Computed values

At the r2SCAN+rVV10 level, CsIn2Sn2Br7 (Imm2) shows a mean Bader atomic volume of cesium of 41.7 Å3, a mean Bader atomic volume of indium of 30.2 Å3, a mean Bader atomic volume of tin of 23.8 Å3 and a mean Bader atomic volume of bromine of 39.8 Å3.